Simulation summary

Calculations on substitutional Fe on the Al site at the (111) intrinsic stacking fault in AlSb (F-43m, no. 216) (charge state 0) with HSE06 on r²SCAN geometries (remark: not checked against measurements) yield a segregation energy (on the site nearest the fault plane, negative if bound) of -0.015 eV and a segregation energy (on the lowest site near the fault, negative if bound) of -0.016 eV. Calculations on the (1 1 -2 11) surface plane of Ru (P63/mmc, no. 194) (vicinal to (0001), no surface reconstruction) with LDA on rescaled PBEsol geometries (remark: not checked against measurements) yield a surface energy of 3.6 J/m². Calculations on Mn on the Ga site paired with a vacant Ga site in GaN (net spin moment: 4 μB for charge +1, 5 μB for charge 0) with HISS (remark: the spin is unsure) yield a mass-weighted displacement ΔQ between the charge states (+1/0) of 1.58 amu^½ Å and a largest displacement of an atom between the charge states (+1/0) of 0.15 Å. Calculations on the gas-phase dissociation SnEt⁺ → Sn⁺ + C2H5 with ωB97M-V//ωB97X-D3(BJ) (remark: not checked against measurements) yield a dissociation energy at 0 K of 2.42 eV. Calculations on a free-standing (001) slab of monoclinic (P21/c) HfO2 with 6 cation layers (NH-for-O exchange at a coverage of 1 per 26 Å² on each surface) with LDA on r²SCAN+rVV10 geometries (remark: not checked against measurements; sensitive to the arrangement of H) yield a magnitude of the difference between its faces' vacuum levels of 0.00 eV. Calculations on a Si atom (bonded to 3 O at 1.64 to 1.73 Å and 1 Hf at 2.83 Å; 1.3 Å from the defect's centre; 0.4 Å into the amorphous SiO2 from the interface) at an O vacancy (charge -1; spin moment 1 μB; 0.3 Å into the orthorhombic Hf0.5Zr0.5O2 from the interface) in a stack of interface model of orthorhombic Hf0.5Zr0.5O2(100) on a-SiO2 with PBEsol ΔSCF on HSE06 geometries (remark: atoms' shifts narrowly missed their lab check; one small model of the interface; the alloy is an ordered stand-in; the mean of any spin-split line; the frozen core made Si's shifts 12% too large in test molecules) yield a core-level Si 2p binding-energy shift (relative to the mean line inside the amorphous SiO2 without the defect) of -2.28 eV. With optB88-vdW//r²SCAN+rVV10, we obtain for HfCl4 adsorbed on a full inhibitor layer of ethanol (bound by EtOH → C2H5O* + ½ H2; 4.2 per nm²) on clean (111) surface of platinum (surface cell area 1.67 nm²) (remark: not checked against measurements; the reference layer relaxed to a lower form) a molecular adsorption energy (negative if bound) of -1.42 eV. Calculations on vanadium (V, which isn't a vacancy) on Ga's site in InGaZnO4 (P2/m) (Ga and Zn ordered in rows, charge +2) with r²SCAN (remark: such values missed their lab check, which had only other elements) yield an initial-state Ga 2p binding-energy shift from the perfect crystal (mean over 3 atoms 3.3 Å from the defect's centre) of 0.82 eV, an initial-state Zn 2p binding-energy shift from the perfect crystal (one atom 3.3 Å from the defect's centre) of 0.82 eV, an initial-state Zn 2p binding-energy shift from the perfect crystal (mean over 3 atoms 3.4 Å from the defect's centre, the lower in value of 2 sorts there) of 0.84 eV, an initial-state Zn 2p binding-energy shift from the perfect crystal (mean over 2 atoms 3.4 Å from the defect's centre, the higher in value of 2 sorts there) of 0.92 eV and an initial-state In 3d binding-energy shift from the perfect crystal (one atom 3.6 Å from the defect's centre) of 0.67 eV. With CCSD(T) with measured sublimation enthalpies and rev-vdW-DF2's formation energy of the solid, we obtain for the reaction Ru(EtCp)2(g) + SiHCl3(g) → RuSi(s) + 2 cyclo[C(CHCH3)CHCHCHCH](g) + 3 HCl(g) a reaction enthalpy at 298 K of 3.69 eV. Calculations on an O atom (bonded to 2 In and 2 Zn at 2.04 to 2.15 Å) in amorphous multicomponent oxide with In, Ga and Zn cations in a mole ratio of 2:1:3 (undefected host, quenched structure no. 2) with r²SCAN with semicore states (remark: such values missed their lab check; a learned potential made the glass) yield a quadrupole coupling C_Q of ¹⁷O of -2.79 MHz. Calculations on a Ga atom (neighbours O at 1.89, 1.95, 2.04 and 2.04 Å; H at 1.58 Å; nearest metal Ga at 2.89 Å; 1.58 Å from the defect) at interstitial H (charge -1; as H on metal; nearest metals Ga at 1.6 Å, In at 2.7 Å, Zn at 2.8 Å, In at 3.1 Å and Ga at 3.5 Å) in amorphous multicomponent oxide with In, Ga and Zn cations in a mole ratio of 2:2:1 with LAK on r²SCAN geometries (remark: such values missed their lab check; a learned potential made the glass; usually not the lowest form at this charge; includes a lasting rearrangement of the glass) yield a quadrupole coupling C_Q of ⁷¹Ga of -29.2 MHz and a field-gradient asymmetry η of 0.15. With ωB97M-V/SMD//B3LYP-D4, we obtain for the second transition state in the aqueous cleavage of the Ge-O bond of Ge(OH)3-OSi(OH)3 (a cluster model of SiGe's oxide) by water (3 further explicit waters, in pure water, associative path; at this point: 2 H transfers) a Ge-O Wiberg bond order (bond to the leaving group) of 0.55, an intrinsic atomic orbital charge on the central Ge of 1.72 e and an intrinsic atomic orbital charge on the leaving O of -1.02 e. With rev-vdW-DF2, we obtain for TiBr4 adsorbed on Si-terminated C54-TiSi2(111) precovered with 10.3 Cl per nm² (1.36 nm² cell) (remark: the surface itself rearranges; the layer rearranges into a lower form than its reference; it may split as it lands; the layer has a lower arrangement that the search missed; may include a further rebuilding of the surface) a Ti-Br bond length within the adsorbate of 2.33 Å. Calculations on NaAu2 (Fd-3m) (r2SCAN structure) with r²SCAN with spin–orbit coupling + Boltzmann transport with a constant relaxation time (remark: the same calculation in r2SCAN missed its lab check on Hall coefficients for a constant mean free path) yield an ordinary weak-field Hall coefficient at 295 K (negative if electron-like) of -0.573 ×10⁻¹⁰ m³/C. With ωB97M-V//ωB97X-D3(BJ), we obtain for the gas-phase dissociation CH2Ph → C7H6 (SMILES [CH]c1ccccc1) + H (parent molecule: benzyl radical) (remark: not checked against measurements; a ground state's spin is unsure) a bond dissociation energy at 0 K of 4.72 eV. With scalar-relativistic LDA, we obtain for a neutral S atom interacting with a neutral La atom in vacuum (lowest-energy state found, with respect to the isolated atoms) (remark: not checked against measurements) an interaction energy (1.2 Å apart) of 68.53 eV, an interaction energy (1.3 Å apart) of 43.96 eV, an interaction energy (1.4 Å apart) of 27.13 eV, an interaction energy (1.5 Å apart) of 15.60 eV, an interaction energy (1.6 Å apart) of 7.652 eV and an interaction energy (1.8 Å apart) of -1.454 eV. Calculations on Zr(GeH3)Cl3⁻(g) → ZrCl3(g) + GeH3⁻(g) with ωB97M-V//ωB97X-D3(BJ) (remark: not checked against measurements) yield a dissociation energy at 0 K of 2.56 eV. With scalar-relativistic CCSD(T), we obtain for a neutral Rb atom interacting with a neutral Ba atom in vacuum (lowest-energy state found, with respect to the isolated atoms) (remark: not checked against measurements) an interaction energy (0.4 Å apart) of 5525.4 eV, an interaction energy (0.45 Å apart) of 3942.7 eV, an interaction energy (0.6 Å apart) of 1706.8 eV, an interaction energy (0.7 Å apart) of 1015.9 eV, an interaction energy (0.8 Å apart) of 621.4 eV and an interaction energy (0.9 Å apart) of 403.3 eV. With HSE06+rVV10 on r²SCAN+rVV10 geometries, we obtain for Ta single atom + 21.8° 5/7 tilt GB (B-B bonds) in free-standing h-BN monolayer (remark: the same calculation in r2SCAN+rVV10 missed its lab check) a binding energy (at its deepest site, against the free atom, positive if bound) of 1.60 eV, an energy relative to the free atom (at the transition state for passing through) of 0.37 eV, an energy relative to an adatom on the pristine sheet (at its deepest site) of -0.92 eV and an energy relative to an adatom on the pristine sheet (at the transition state for passing through) of 1.06 eV. With r²SCAN, we obtain for an O atom (bonded to 1 In and 2 Ga; to 2 In and 2 Ga without the defect; 3.23 Å from the defect) at an O vacancy (charge 0; the missing O was bonded to 2 In, 1 Ga and 1 Zn; nearest metals In at 1.8 Å, In at 1.9 Å, Ga at 2.2 Å, Zn at 2.5 Å and Ga at 3.6 Å) in amorphous multicomponent oxide with In, Ga and Zn cations in a mole ratio of 1:3:2 (remark: not checked against measurements; a learned potential made the glass; with the core hole its sign may differ) an initial-state O 1s binding-energy shift (relative to its element's mean in the defect-free film) of -0.36 eV and an initial-state O 1s binding-energy shift (relative to the same atom without the defect) of -0.51 eV. With r²SCAN, we obtain for silver on the iridium sublattice at the γ_us configuration for (111) slip by 1/6[11-2] in Ir (Fm-3m, no. 225) a Bader charge of Ag (on the site nearest the fault plane) of 0.19 e, a distance from Ag to its nearest atom (on the site nearest the fault plane) of 2.717 Å, a Bader charge of Ag (far from the fault) of 0.20 e, a distance from Ag to its nearest atom (far from the fault) of 2.755 Å and a relaxation volume (far from the fault) of 2.3 Å³. With transition-state theory with Eckart tunneling on CCSD(T)//ωB97X-D3(BJ), we obtain for vapor-phase SiH2 insertion into a bond of SiBr4 producing SiH2BrSiBr3 (remark: the same calculation in ωB97M-V missed its lab check on rates; overstated, as the saddle lies below the reactants; may be far slower at low pressure; its basis overbinds saddles with such heavy atoms, so the barrier is probably too low) a log10 of the rate constant in cm³ molecule⁻¹ s⁻¹ (100 °C, high-pressure limit) of -12.9, a log10 of the rate constant in cm³ molecule⁻¹ s⁻¹ (200 °C, high-pressure limit) of -13.0, a log10 of the rate constant in cm³ molecule⁻¹ s⁻¹ (300 °C, high-pressure limit) of -13.1 and a log10 of the rate constant in cm³ molecule⁻¹ s⁻¹ (400 °C, high-pressure limit) of -13.1. With ωB97M-V//ωB97X-D3(BJ), we obtain for the gas-phase dissociative electron attachment e⁻ + AlMe3(thf) → AlMe2(thf) + CH3⁻ (thf: tetrahydrofuran) (remark: not checked against measurements) a thermochemical threshold energy at 0 K of 3.77 eV. Calculations on O at a vacancy trap on the Al sublattice of Ni3Al (Pm-3m, no. 221) (O adjacent to 4 Ni and 1 Al, including the cost of creating the Al vacancy, relative to gas-phase O2 and pure aluminum) with RPBE on rescaled r²SCAN geometries (remark: not checked against measurements; run without spin, though r2SCAN would give the crystal moments) yield a solution energy (without zero-point energy) of 2.51 eV and a solution energy (with zero-point energy from r2SCAN) of 2.54 eV.